Computed values

Compound  Case  Functional  Remark  Result
a-InGaZnO4 (low density, 5.53 g/cc)  O atom (bonded to 1 In, 1 Ga and 2 Zn; 2.92 Å from the defect) at an O vacancy (charge 0; the missing O was bonded to 1 In and 2 Ga; nearest metals Ga at 1.6 Å, In at 1.7 Å, Ga at 2.5 Å, Zn at 3.0 Å and Ga at 3.5 Å)  DFT (r2SCAN)  not checked against measurements; a learned potential made the glass; with the core hole its sign may differ  initial-state contribution to the O 1s binding energy shift from the average over O atoms in the defect-free film -0.06 eV; O 1s binding energy shift without final-state effects, relative to the same atom in the absence of the defect -0.33 eV
amorphous ternary oxide containing indium and zinc in a mole ratio of 5 to 1  O atom (bonded to 4 In; 3.35 Å from the defect) at an O vacancy (charge 0; the missing O was bonded to 3 In and 1 Zn; nearest metals In at 1.8 Å, Zn at 2.4 Å, In at 2.6 Å, In at 2.7 Å and In at 3.0 Å)  DFT (r2SCAN)  not checked against measurements; a learned potential made the glass; it may ionize in a larger cell; with the core hole its sign may differ  initial-state contribution to the O 1s binding energy shift from the average over O atoms in the defect-free film 0.16 eV; O 1s binding energy shift without final-state effects, relative to the same atom in the absence of the defect -0.05 eV
a-In–Ga–Zn–O with cation ratio In:Ga:Zn = 5:1:6  O atom (bonded to 3 In and 1 Zn; 2.63 Å from the defect) at an O vacancy holding one H (charge -1; as H on metal; the missing O was bonded to 1 In, 1 Ga and 2 Zn; nearest metals Zn at 1.9 Å, Ga at 1.9 Å, In at 2.2 Å, Zn at 2.3 Å and Zn at 3.4 Å)  DFT (r2SCAN)  not checked against measurements; a learned potential made the glass; it may ionize in a larger cell; metals trap two of the electrons, and in HSE06 such forms are almost never as stable as charge +1; without the cell's charged background, about 0.2 eV higher per unit of positive charge; with the core hole its sign may differ  initial-state contribution to the O 1s binding energy shift from the average over O atoms in the defect-free film 0.01 eV; O 1s binding energy shift without final-state effects, relative to the same atom in the absence of the defect -0.12 eV
amorphous In-Ga oxide (In:Ga = 1:1)  O atom (bonded to 3 In and 1 Ga; 3.84 Å from the defect) at interstitial H (charge -1; as a hydroxyl; nearest metals Ga at 2.4 Å, Ga at 2.5 Å, In at 2.7 Å, In at 2.7 Å and Ga at 2.7 Å)  DFT (r2SCAN)  not checked against measurements; a learned potential made the glass; metals trap two of the electrons, and in HSE06 such forms are almost never as stable as charge +1; includes a lasting rearrangement of the glass; without the cell's charged background, about 0.2 eV higher per unit of positive charge; with the core hole its sign may differ  initial-state contribution to the O 1s binding energy shift from the average over O atoms in the defect-free film 0.06 eV; O 1s binding energy shift without final-state effects, relative to the same atom in the absence of the defect 0.08 eV
a-In–Ga–Zn–O with cation ratio In:Ga:Zn = 4:1:1  O atom (bonded to 4 In; 3.70 Å from the defect) at interstitial H (charge +1; as a hydroxyl; nearest metals Zn at 2.4 Å, In at 2.5 Å, In at 2.6 Å, In at 2.7 Å and In at 2.7 Å)  DFT (r2SCAN)  not checked against measurements; a learned potential made the glass; without the cell's charged background, about 0.2 eV higher per unit of positive charge; with the core hole its sign may differ  initial-state contribution to the O 1s binding energy shift from the average over O atoms in the defect-free film -0.48 eV; O 1s binding energy shift without final-state effects, relative to the same atom in the absence of the defect -0.16 eV
a-In–Ga–Zn–O with cation ratio In:Ga:Zn = 1:4:1  O atom (bonded to 2 In and 2 Ga; 2.49 Å from the defect) at an O vacancy holding one H (charge -1; as H on metal; the missing O was bonded to 1 In and 2 Ga; nearest metals Ga at 1.4 Å, In at 1.9 Å, Ga at 2.1 Å, In at 3.4 Å and Ga at 3.5 Å)  DFT (r2SCAN)  not checked against measurements; a learned potential made the glass; metals trap two of the electrons, and in HSE06 such forms are almost never as stable as charge +1; without the cell's charged background, about 0.2 eV higher per unit of positive charge; with the core hole its sign may differ  initial-state contribution to the O 1s binding energy shift from the average over O atoms in the defect-free film -0.22 eV; O 1s binding energy shift without final-state effects, relative to the same atom in the absence of the defect -0.09 eV
a-In–Ga–Zn–O with cation ratio In:Ga:Zn = 1:3:6  O atom (neighbours Ga at 1.83 Å (which has 4 O), Zn at 1.89 Å (4 O), Zn at 1.95 Å (4 O)), no defects, quench #2  DFT (r2SCAN)  not checked against measurements; a learned potential made the glass  initial-state contribution to the O 1s binding energy shift from the average over O atoms in the defect-free film -0.27 eV
amorphous In-Ga-Zn oxide (In:Ga:Zn = 4:2:3)  O atom (bonded to 2 In, 1 Ga and 1 Zn; 3.70 Å from the defect) at an O vacancy (charge +2; the missing O was bonded to 2 In and 2 Ga; nearest metals Ga at 2.3 Å, In at 2.3 Å, Ga at 2.6 Å, In at 2.6 Å and In at 3.4 Å)  DFT (r2SCAN)  not checked against measurements; a learned potential made the glass; without the cell's charged background, about 0.2 eV higher per unit of positive charge; with the core hole its sign may differ  initial-state contribution to the O 1s binding energy shift from the average over O atoms in the defect-free film -0.32 eV; O 1s binding energy shift without final-state effects, relative to the same atom in the absence of the defect 0.10 eV
a-In–Ga–Zn–O with cation ratio In:Ga:Zn = 2:1:1  O atom (bonded to 2 In and 1 Ga; 2.83 Å from the defect) at an O vacancy (charge 0; the missing O was bonded to 1 In and 2 Ga; nearest metals In at 1.5 Å, Ga at 1.7 Å, Ga at 2.8 Å, Zn at 3.2 Å and Zn at 3.3 Å)  DFT (r2SCAN)  not checked against measurements; a learned potential made the glass; with the core hole its sign may differ  initial-state contribution to the O 1s binding energy shift from the average over O atoms in the defect-free film -0.10 eV; O 1s binding energy shift without final-state effects, relative to the same atom in the absence of the defect 0.15 eV
amorphous ternary oxide containing indium and zinc in a mole ratio of 1 to 3  O atom (bonded to 2 In and 1 Zn; 2.82 Å from the defect) at an O vacancy (charge 0; the missing O was bonded to 4 Zn; nearest metals Zn at 1.5 Å, Zn at 1.9 Å, Zn at 2.2 Å, Zn at 2.3 Å and Zn at 3.3 Å)  DFT (r2SCAN)  not checked against measurements; a learned potential made the glass; includes a lasting rearrangement of the glass; with the core hole its sign may differ  initial-state contribution to the O 1s binding energy shift from the average over O atoms in the defect-free film -0.20 eV; O 1s binding energy shift without final-state effects, relative to the same atom in the absence of the defect 0.10 eV
a-In–Ga–Zn–O with cation ratio In:Ga:Zn = 2:3:1  O atom (bonded to 3 In; 3.62 Å from the defect) at interstitial H (charge -1; as H on metal; nearest metals In at 1.8 Å, Ga at 1.8 Å, Zn at 2.8 Å, Ga at 3.0 Å and In at 3.1 Å)  DFT (r2SCAN)  not checked against measurements; a learned potential made the glass; usually not the lowest form at this charge; without the cell's charged background, about 0.2 eV higher per unit of positive charge; with the core hole its sign may differ  initial-state contribution to the O 1s binding energy shift from the average over O atoms in the defect-free film -0.40 eV; O 1s binding energy shift without final-state effects, relative to the same atom in the absence of the defect -0.01 eV
a-In–Ga–Zn–O with cation ratio In:Ga:Zn = 3:1:2  O atom (neighbours Ga at 1.83 Å (which has 4 O), Ga at 2.02 Å (4 O), Zn at 2.12 Å (4 O), In at 2.14 Å (5 O); 1.69 Å from the defect) at an O vacancy (charge +2; the missing O was bonded to 1 In, 1 Ga and 2 Zn; nearest metals Ga at 1.9 Å, In at 2.4 Å, Zn at 2.4 Å, Zn at 2.9 Å and Zn at 3.0 Å)  DFT (r2SCAN)  not checked against measurements; a learned potential made the glass; includes a lasting rearrangement of the glass; without the cell's charged background, about 0.2 eV higher per unit of positive charge; with the core hole its sign may differ  initial-state contribution to the O 1s binding energy shift from the average over O atoms in the defect-free film 0.63 eV; O 1s binding energy shift without final-state effects, relative to the same atom in the absence of the defect 0.70 eV